DFT results

Within HSE06, rhombohedral K3ZnPH2 (space group R3m) is found to have a theoretical E_gap of 2.06 eV.

PbHfF6 (space group R-3m) was studied in HSE06, where its theoretical E_gap equals 6.94 eV.

Within DD-r2SCANH with spin-orbit coupling, Li2LuScO4 (space group P2/c) is found to have a theoretical E_gap of 7.24 eV.

triclinic Cs2LiCr3F10 (space group P-1) was studied in r2SCAN+U, where its theoretical E_gap equals 1.29 eV.

Within r2SCAN+D4, monoclinic ScZr2Cl3 (space group C2/m) is found to have a theoretical E_gap of 0.00 eV.

Within HSE06, β-Na2ThF6 is found to have a theoretical E_gap of 9.02 eV.

monoclinic NaGeB3 (space group Pm) was studied in r²SCAN, where its theoretical E_gap equals 2.09 eV.

Within HSE06, orthorhombic BaAg4TeSe2 (space group Cmcm) is found to have a theoretical E_gap of 0.70 eV.

Within r²SCAN, rhombohedral CrO2 (space group R-3m) is found to have a theoretical E_gap of 0.00 eV.

Within HSE06, monoclinic Rb3KAu2Sb2 (space group Pm) is found to have a theoretical E_gap of 1.58 eV.

Within PBE, tetragonal SnF2 (space group P41212) is found to have a theoretical E_gap of 3.31 eV.

rhombohedral LaBiOTe2 (space group R-3m) was studied in HSE06, where its theoretical E_gap equals 1.70 eV.